DFT results

| Compound | Space group | Case | Method | Remark | Result |
|---|---|---|---|---|---|
| ordered GeS0.25Se0.5Te0.25 | Pm | uniaxial strain ε = -0.5% along [010] | rev-vdW-DF2 | - | hole effective mass (harmonic mean over directions) 0.827 m_0; strain-induced change in total energy 0.096 meV per atom; uniaxial tensile stress (negative in compression) -0.253 GPa |
| CaMnO2 | C2/m | - | PBE | doubtful | hole effective mass (harmonic mean over directions) 1.283 m_0 |
| Sc3InYN5 | R3m | - | PBE | - | hole effective mass (harmonic mean over directions) 0.412 m_0 |
| Li2TaSbO6 | R3 | - | vdW-DF-cx | doubtful | hole effective mass (harmonic mean over directions) 2.052 m_0 |